Calculated properties

NaScTe2 in R-3m
functional: r²SCAN+rVV10
volume: 28.4 Å³/atom

KNO in #12
functional: HSE06+D3
net moment: 0.00 μB/atom

Ba2AlNbO6 in Fm-3m, temperature: 600, doping: 21
functional: r²SCAN with spin-orbit coupling
conductivity mass with 10²¹ electrons per cm³ at 600 K: 1.57 mₑ
peak power factor with electrons at 600 K for 10 fs: 65.9 μW/(cm K²)
peak power factor with electrons at 600 K for 10 fs along the best axis: 65.9 μW/(cm K²)
conductivity mass with 10²¹ holes per cm³ at 600 K: 2.14 mₑ
peak power factor with holes at 600 K for 10 fs: 67.7 μW/(cm K²)
peak power factor with holes at 600 K for 10 fs along the best axis: 67.7 μW/(cm K²)

CdLi$_{4}$N$_{2}$ in #160
functional: G0W0@r²SCAN (with r²SCAN's spin-orbit coupling added)
calculated least direct gap by G0W0 with spin-orbit coupling: 1.97 eV
calculated excess of the least direct gap over the band gap by G0W0 with spin-orbit coupling: 0.00 eV